Computed values

r2SCAN+rVV10 predicts that the reaction Ru(tmm)(CO)3 → Ru(tmm)(CO)2* + CO (Ru(tmm)(CO)3 = tricarbonyl(trimethylenemethane)ruthenium) on low-cristobalite SiO2(101) carrying 4.9 single (non-geminal) silanols per nm² (in-plane cell area 1.63 nm²) has a newly formed Ru-O bond length in the product of 2.28 Å.